scalar-relativistic r²SCAN gives an isolated pair of neutral S atoms (lowest electronic state found, relative to the separate atoms) (remark: not checked against measurements) an interatomic potential at 0.15 Å of 9257.8 eV, an interatomic potential at 0.2 Å of 5340.4 eV, an interatomic potential at 0.25 Å of 3357.4 eV, an interatomic potential at 0.3 Å of 2279.5 eV, an interatomic potential at 0.35 Å of 1658.4 eV and an interatomic potential at 0.4 Å of 1204.6 eV.